We ran r2SCAN+rVV10 on an N atom (in C8H20N2Si; bonded to H, C and Si) of reacted SiH2(NHtBu)2 (split into C8H20N2Si (on O and Ru) and 2 × H (on Ru)) on (2×2)-O_hcp/Ru(0001) at θ_O = 0.25 (adsorbed at an areal density of 0.57/nm²) (remark: other products may be lower) and found that its interatomic distance between bonded N and H atoms is 1.01 Å, its interatomic distance between bonded N and C atoms is 1.47 Å, its interatomic distance between bonded N and Si atoms is 1.71 Å and its vertical position with respect to the top non-H surface atom prior to adsorption is 2.5 Å.

We ran r2SCAN+rVV10 on an N atom (bonded to 2 H and C, and to Si of the surface) of intact adsorbed aniline on clean (10-10) surface of β-Si3N4 (adsorbed at an areal density of 0.76/nm²) (remark: at best metastable, as a reacted form is lower; a bond of the surface opens) and found that its interatomic distance between bonded N and H atoms is 1.02 Å, its interatomic distance between bonded N and C atoms is 1.46 Å, its N(adsorbate)-Si(surface) bond distance is 1.94 Å and its vertical position with respect to the top non-H surface atom prior to adsorption is 2.1 Å.